DFT-PBEsol gives a (010)-oriented monoclinic AgAlSSe surface (space group Cc) (12.2 Å film) a mean nearest-neighbour (NN) spacing of 2.349 Å, a geometric slab thickness excluding atomic radii of 11.35 Å and a minimum distance between any two atoms of 2.245 Å.

DFT-PBEsol gives a (010)-oriented orthorhombic ordered Ta0.5Nb0.5P surface (space group Imm2) (5.0 Å film) a mean nearest-neighbour (NN) spacing of 2.439 Å, a geometric slab thickness excluding atomic radii of 3.351 Å and a minimum distance between any two atoms of 2.369 Å.